Sr$_{2}$BaAl (P4mm, No. 99) by vdW-DF (remark: without LO-TO splitting) → top optical phonon 165 cm⁻¹
Na$_{2}$InRhCl$_{6}$ (R3, No. 146), at the lattice parameters of Na$_{2}$LiRhCl$_{6}$ by HSE06 (remark: without LO-TO splitting) → top optical phonon 272 cm⁻¹
Y2RuNiZn (Imm2), +2% biaxial strain in the (001) plane, other dimensions held by r2SCAN (remark: without LO-TO splitting) → top optical phonon 184 cm⁻¹
In4N2PAs (Pm) by PBEsol (remark: without LO-TO splitting) → top optical phonon 490 cm⁻¹
Hf$_{2}$GaC (P6$_{3}$/mmc, No. 194) by PET-OMAD-S (machine-learned potential) (remark: without LO-TO splitting) → top optical phonon 598 cm⁻¹
SnCd$_{5}$S$_{2}$Te$_{4}$ (Cm, No. 8), at the lattice parameters of SnGe$_{5}$S$_{2}$Te$_{4}$ by r2SCAN (remark: without LO-TO splitting) → top optical phonon 222 cm⁻¹
Gd$_{2}$Si$_{2}$O$_{7}$ (C2/m, No. 12), (100)-plane biaxial strain: +1.5% by HSE06 (remark: without LO-TO splitting) → top optical phonon 1075 cm⁻¹
Y2NiAg (Amm2), on the lattice of Y2PtAg by PBEsol (remark: without LO-TO splitting) → top optical phonon 175 cm⁻¹
CaSi3Ge (Fmm2) by PBEsol (remark: without LO-TO splitting) → top optical phonon 332 cm⁻¹
BaRuAs (P4/nmm, No. 129), (001)-plane biaxial strain: +1% by PET-OMat-S (machine-learned potential) (remark: without LO-TO splitting) → top optical phonon 248 cm⁻¹
ordered PbGeS$_{0.5}$Te$_{1.5}$ (R3m, No. 160), (0001)-plane biaxial strain: +1.2% by HSE06 (remark: without LO-TO splitting) → top optical phonon 200 cm⁻¹
NbNiSn (F-43m), at 3 GPa by PBEsol (remark: without LO-TO splitting) → top optical phonon 232 cm⁻¹
Y$_{2}$Ni$_{2}$Ga (Immm, No. 71), (001)-plane biaxial strain: +0.75% by HSE06 (remark: without LO-TO splitting) → top optical phonon 191 cm⁻¹
SrBi$_{2}$O$_{6}$ (P-31m, No. 162), (10-10)-plane biaxial strain: +3% by HSE06 (remark: without LO-TO splitting) → top optical phonon 586 cm⁻¹
NaLi2LaSb2 (P-3m1) by PBEsol (remark: without LO-TO splitting) → top optical phonon 353 cm⁻¹
AuRhS$_{2}$ (R-3m, No. 166) by SevenNet-l3i5 (machine-learned potential) (remark: without LO-TO splitting) → top optical phonon 442 cm⁻¹